DFT results

Zr3C2Sn (P63/mmc, no. 194), Mo substitutional on Zr (3-fold site), 1 out of 18 | optB88-vdW | average DOS within approximately ±0.4 eV of the Fermi level 0.346 states/eV per atom